Task: estimate the r2SCAN+U shifted to the HSE06 gap result for monoclinic U2Cm3O10 in Cm.
Answer: theoretical optical absorption onset relative to E_g 0.24 eV, absorption threshold for vertical transitions at α = 10 μm⁻¹ 2.50 eV, α at 589 nm (direct transitions only) 0.00 per μm and limiting efficiency of a 0.5-micrometre-thick solar cell based on the direct absorption spectrum 12.9 %

Task: estimate the r2SCAN shifted to the HSE06 gap result for triclinic SrRuF6 in P-1.
Answer: theoretical optical absorption onset relative to E_g 0.05 eV, absorption threshold for vertical transitions at α = 10 μm⁻¹ 5.93 eV, α at 589 nm (direct transitions only) 0.00 per μm and limiting efficiency of a 0.5-micrometre-thick solar cell based on the direct absorption spectrum 3.4 %

Task: estimate the r2SCAN+rVV10 shifted to the HSE06 gap result for rhombohedral Li3Mg5PbBi3 in R3m.
Answer: theoretical optical absorption onset relative to E_g 0.37 eV, absorption threshold for vertical transitions at α = 10 μm⁻¹ 1.89 eV, α at 589 nm (direct transitions only) 28 per μm and limiting efficiency of a 0.5-micrometre-thick solar cell based on the direct absorption spectrum 17.2 %

Q: What does r2SCAN+rVV10 shifted to the HSE06 gap give for monoclinic Ba6TeSe2S3 in C2/m?
A: The theoretical optical absorption onset relative to E_g is 0.36 eV, the absorption threshold for vertical transitions at α = 10 μm⁻¹ is 3.19 eV, the α at 589 nm (direct transitions only) is 0.00 per μm and the limiting efficiency of a 0.5-micrometre-thick solar cell based on the direct absorption spectrum is 7.2 %.